TiTaCo2Si2 [Amm2], -1.2% biaxial strain in the (010) plane by MS1 => DOS within ~0.2 eV of EF 0.667 states/eV per atom, strain energy per atom 2.059 meV per atom, average of the two in-plane principal stresses (tension taken as positive) -1.669 GPa
NbV2C [Cmcm] by mBEEF => DOS within ~0.2 eV of EF 0.472 states/eV per atom
Hf2Ru6C [Fm-3m] by OFR2 => DOS within ~0.2 eV of EF 0.949 states/eV per atom
Ta2W4Nb [R-3m] by PBEsol (remark: doubtful: the average over energy may be far from the value at the Fermi level itself, and can even change the other way) => DOS within ~0.2 eV of EF 0.552 states/eV per atom